## MgNi2Al [Fm-3m], (110) surface, 10.3 Å film
HISS results
remark: doubtful: it includes the strain energy of another functional's geometry
surface energy: 1.47 J/m2

## Sc2N [I41/amd], (0 0 1)-oriented surface, 11.8-Å-thick slab
DFT (PBEsol) results
surface energy: 1.35 J/m2

## Hf5TaRu6 [Immm], (0 0 1)-oriented surface, 6.8-Å-thick slab
r2SCAN+SOC results
remark: doubtful: it includes the strain energy of another functional's geometry
surface energy: 2.39 J/m2

## ZrNbAlC [P-3m1], (10-10)-oriented surface, 8.3-Å-thick slab
HSE06 hybrid DFT results
remark: doubtful: it includes the strain energy of another functional's geometry
surface energy: 2.62 J/m2

## SrSnS2 [Cm], (010) surface, 5.9 Å film
DFT (PBEsol) results
surface energy: 0.26 J/m2

## Sc3Ru2IrAl3 [P-62m], (10-10)-oriented surface, 11.7-Å-thick slab
N12 results
remark: doubtful: it includes the strain energy of another functional's geometry
surface energy: 1.89 J/m2

## HfNb4N5 [I4/m], (1 0 0)-oriented surface, 10.5-Å-thick slab
r2SCAN meta-GGA results
surface energy: 1.91 J/m2

## Ta4Mo5 [I4/mmm], (1 1 0)-oriented surface, 13.6-Å-thick slab
PET-MAD-S 1.6 (machine-learned potential) results
surface energy: 2.76 J/m2

## MoPd12 [Im-3], (001) surface, 3.7 Å film
r2SCAN+SOC results
remark: doubtful: it includes the strain energy of another functional's geometry
surface energy: 1.88 J/m2

## Sr6RhSb2 [P-62m], (10-10)-oriented surface, 22.5-Å-thick slab
HSE03 results
remark: doubtful: it includes the strain energy of another functional's geometry
surface energy: 0.37 J/m2

## YbPb [P4/mmm], (110) surface, 7.5 Å film
HSE06 hybrid DFT results
remark: doubtful: it includes the strain energy of another functional's geometry
surface energy: 0.55 J/m2

## In2Al [C2/c], (0 0 1)-oriented surface, 13.3-Å-thick slab
PET-MAD-S 1.6 (machine-learned potential) results
remark: doubtful
surface energy: 0.50 J/m2

## Zr2MoAu [P4/mmm], (1 1 0)-oriented surface, 9.6-Å-thick slab
HSE03+SOC results
remark: doubtful: it includes the strain energy of another functional's geometry
surface energy: 1.89 J/m2

## CmCl3 [P63/m], (10-10)-oriented surface, 6.4-Å-thick slab
HSE12 results
remark: doubtful: it includes the strain energy of another functional's geometry
surface energy: 0.08 J/m2

## ScNiP [Pnma], (0 0 1)-oriented surface, 3.5-Å-thick slab
r2SCAN meta-GGA results
surface energy: 1.81 J/m2

## LuMoO4Cl [P-1], (0 0 1)-oriented surface, 13.0-Å-thick slab
DFT (PBEsol) results
surface energy: 0.36 J/m2

## Ru2NiCuAl4 [I4mm], (1 0 0)-oriented surface, 6.0-Å-thick slab
r2SCAN meta-GGA results
surface energy: 2.11 J/m2

## ordered In0.6Al0.4P0.8Sb0.2 [R3m], (11-20)-oriented surface, 6.2-Å-thick slab
HSE06 hybrid DFT results
surface energy: 0.71 J/m2

## WCo3 [I4/mmm], (100) surface, 5.3 Å film
DFT (PBEsol) results
surface energy: 3.57 J/m2

## RbIO2F2 [Pca21], (1 0 0)-oriented surface, 12.7-Å-thick slab
r2SCAN+rVV10 results
surface energy: 0.32 J/m2

## Ba2Ir3O8 [C2/m], (1 1 0)-oriented surface, 5.6-Å-thick slab
DFT-LDA results
remark: doubtful: it includes the strain energy of another functional's geometry
surface energy: 1.01 J/m2

## MoIr5 [C2/m], (0 1 0)-oriented surface, 7.7-Å-thick slab
N12 results
remark: doubtful: it includes the strain energy of another functional's geometry
surface energy: 3.31 J/m2

## Sr2RhGa [R3m], (11-20)-oriented surface, 6.4-Å-thick slab
DFT (PBEsol) results
surface energy: 0.76 J/m2

## Hf2Ni2Ga [P4/mbm], (100) surface, 10.3 Å film
SevenNet-0 (machine-learned potential) results
surface energy: 1.79 J/m2

## AuSnAs [C2], (1 0 0)-oriented surface, 13.3-Å-thick slab
PBEsol+D3(BJ)+SOC results
remark: doubtful: it includes the strain energy of another functional's geometry
surface energy: 0.72 J/m2

## Ti3MoAl2 [P-3m1], (10-10)-oriented surface, 11.6-Å-thick slab
EAM (force field) results
surface energy: 1.34 J/m2

## Zn4SSe2Te [R3m], (11-20) surface, 8.0 Å film
r2SCAN meta-GGA results
surface energy: 0.33 J/m2

## TiPd2 [I4/mmm], (0 0 1)-oriented surface, 17.2-Å-thick slab
r2SCAN+SOC results
surface energy: 1.80 J/m2

## PtPd5 [P-6m2], (11-20)-oriented surface, 5.4-Å-thick slab
EAM (force field) results
surface energy: 1.91 J/m2

## CsMgBi [P4/nmm], (1 0 0)-oriented surface, 5.0-Å-thick slab
DFT (PBEsol) results
surface energy: 0.32 J/m2

## ZrNbMn2 [P4/mmm], (110) surface, 6.5 Å film
DFT (PBEsol) results
surface energy: 2.43 J/m2

## HfPdZn4 [P4/mmm], (1 0 1)-oriented surface, 11.5-Å-thick slab
r2SCAN meta-GGA results
surface energy: 1.58 J/m2